Simulation summary

crystal & space group & method & mean bond length between the Tl site and its 12 nearest neighbours [Å] \\
\hline
monoclinic Au8Zn2Tl & C2/m, monoclinic & DFT-PBEsol & 3.183 \\
monoclinic Mg2TlAl2 & P2/m, monoclinic & DFT-PBEsol & 3.174 \\